DFT results

[hybrid DFT (HSE06)] MgO [Fm-3m], Ti on Mg's site next to a vacancy of O, charge -1, spin 3/2, about C4v symmetry, nucleus: Mg with 5 O at 2.11 to 2.15 Å, 2.81 Å from the atom with the most spin, mean of 4 alike (remark: the isotropic part lacks core polarization): isotropic part of the ²⁵Mg hyperfine tensor = -7.63 MHz, anisotropic ²⁵Mg hyperfine coupling constant b (A∥ = a + 2b) = -0.66 MHz